DFT results

Ba3SrCa2 in P4/mmm by DFT-HSE06 → theoretical E_gap 0.00 eV
BeGeN2 in Pna21 by DFT-HSE06 → enthalpy of formation -0.69 eV/atom
HgCaSrP2 in Cmc21 by vdW-DF3-opt1 → me* 0.12 m_0
Zn2PdBa in Cmcm, (001) facet, 11.3-Å-thick slab by SevenNet-0 (machine-learned potential) → specific surface energy 0.56 J m-2
Pb2K2Ge2O7 in P-3, (10-10) facet, 10.0-Å-thick slab by DFT-r2SCAN → specific surface energy 0.67 J m-2
NbIr in Pmma by r2SCAN+SOC (remark: doubtful: it includes the strain energy of another functional's geometry) → enthalpy of formation -0.58 eV/atom
Ni5RhTi6 in C2/m, (100) facet, 6.4-Å-thick slab by DFT-PBEsol → WF 4.03 eV
Zn2Mg2Sr in I4/mmm by HSEsol → DOS within ~0.2 eV of EF 0.519 states/eV per atom
Bi2GaBa6 in P-62m by DFT (LDA) (remark: doubtful: it includes the strain energy of another functional's geometry) → enthalpy of formation -0.70 eV/atom
ordered SnSe0.25Te0.75 in P2/c, (010) facet, 8.8-Å-thick slab by DFT-r2SCAN (remark: doubtful: it includes the strain energy of another functional's geometry) → specific surface energy 0.21 J m-2
Hf3ZrMn4Rh4Ge4 in P-43m by DFT-HSE06 → enthalpy of formation -0.33 eV/atom
LaNa2KCl6 in R3, Mg substitutional on Na (site 1 of 2), 1 out of 6 by DFT-r2SCAN → net spin magnetisation per cell 1 Bohr magnetons, highest spin magnetic moment among all atomic sites 0.414 Bohr magnetons
ZnCd5S5Se in Cm by MACE-MPA-0+D3(BJ) (machine-learned potential) → bulk modulus K 57 GPa
Y3IrPd2Al3 in P-62m by HISS → DOS within ~0.2 eV of EF 0.477 states/eV per atom
indium sesquioxide in R-3 by DFT-HSE06 → theoretical E_gap 2.79 eV [measured: In2O3 (cubic, Ia-3): band gap 2.8 eV (direct)]
Hf4ZrC4 in I4/m by DFT-HSE06 → DOS within ~0.4 eV of EF 0.219 states/eV per atom
Re3P4 in P-1, W substitutional on Re (11-fold site), 1 out of 15 by AM05 → DOS within ~0.4 eV of EF 0.412 states/eV per atom
PdRb2O2 in Immm by DFT (LDA) → directionally averaged hole effective mass (harmonic mean) 1.594 m_0
Zn4Mg8Sr in C2/m, neutral native Mg interstitial, 26-atom cell, μi = μi(pure element) by mBEEF (remark: doubtful: it includes the strain energy of another functional's geometry) → formation energy E_f 1.46 eV
Ga4Al4As7Sb in Cm, Ge substituting for Al (site 4 of 4), 1 in 8 by SevenNet-l3i5 (machine-learned potential) → substitutional energy 1.20 eV
Ta3B4 in Immm, vanadium substitutional on Ta (12-fold site), 1 out of 15 by r2SCAN+D3(BJ) → substitutional energy 0.25 eV
AlZrSc in I4mm, (110) facet, 11.1-Å-thick slab by DFT-PBEsol → WF 3.65 eV
Pd3Au4Mn2 in C2/m by DFT-HSE06 (remark: not the ground state) → enthalpy of formation -0.42 eV/atom
BaGeAs in P-6m2, (11-20) facet, 18.3-Å-thick slab by r2SCAN-L → WF 3.15 eV
MgHf4N5 in I4/m, neutral H interstitial, 30-atom cell by vdW-DF → DOS within ~0.4 eV of EF 0.197 states/eV per atom
WZnN2 in P63/mmc by DFT-HSE06 → me* 0.44 m_0
Zr6N5O in C2/m by DFT-PBEsol → transverse acoustic velocity vT in polycrystalline form 4.362 km s⁻¹, Debye temperature (elastic) 634.2 K
Sn5Cu6Au in P-6m2, Mn substitutional on Cu (site 1 of 3), 1 out of 18 by MACE-MPA-0 (machine-learned potential) → substitutional energy 0.36 eV
InMn5Ti3 in Imm2 by MACE-MPA-0 (machine-learned potential) → enthalpy of formation -0.08 eV/atom
AgAu2 in I41/amd, neutral Au monovacancy (next to 6 Ag and 6 Au), 24-atom cell, Ag-rich growth conditions by DFT-PBEsol → formation energy E_f 0.87 eV
PtIn2 in Fm-3m, Cr substituting for In, 1 in 16 by DFT-r2SCAN (remark: doubtful: a missing or small moment may come from starting with too little spin, or none) → a-axis lattice constant 6.372 angstrom, average bond length at the dopant site (4 nearest neighbors) 2.573 angstrom, relative change in volume per atom -1.813 %
Co3Rh3Mo2 in P-6m2, Mn substitutional on Co, 1 out of 9 by DFT-PBEsol → DOS within ~0.4 eV of EF 0.857 states/eV per atom, spin polarization ratio near the Fermi energy -0.01 %, net spin magnetisation per cell 2.057 Bohr magnetons, highest spin magnetic moment among all atomic sites 0.464 Bohr magnetons